{"formula": "tetragonal MgNiO2", "sg": "P4/mmm", "case": "temperature: 300", "xc": "Boltzmann equation in PET-OMat, on a structure that the potential relaxed and DFT didn't", "average κL at 300 K (MLIP, BTE) [W m-1 K-1]": 23.32, "largest principal value of the lattice thermal conductivity tensor at 300 K (machine learning interatomic potential, phonon BTE) [W m-1 K-1]": 23.87, "LTC in the most thermally resistive direction at 300 K from the phonon Boltzmann equation with MLIP force constants [W m-1 K-1]": 22.22, "κL anisotropy (max/min) at 300 K from the phonon BTE with an ML potential": 1.07, "MLIP-BTE average κ_lat at 300 K with no isotope scattering [W m-1 K-1]": 24.08, "mean relative phonon linewidth at 300 K (BTE, machine-learning potential) [%]": 1.46}
{"formula": "orthorhombic MgZn2O3", "sg": "Cmc2_1", "case": "temperature: 300", "xc": "Boltzmann equation in PET-MAD, on a structure that the potential relaxed and DFT didn't", "average κL at 300 K (MLIP, BTE) [W m-1 K-1]": 28.71, "largest principal value of the lattice thermal conductivity tensor at 300 K (machine learning interatomic potential, phonon BTE) [W m-1 K-1]": 34.13, "LTC in the most thermally resistive direction at 300 K from the phonon Boltzmann equation with MLIP force constants [W m-1 K-1]": 19.02, "κL anisotropy (max/min) at 300 K from the phonon BTE with an ML potential": 1.79, "MLIP-BTE average κ_lat at 300 K with no isotope scattering [W m-1 K-1]": 30.98, "mean relative phonon linewidth at 300 K (BTE, machine-learning potential) [%]": 0.77}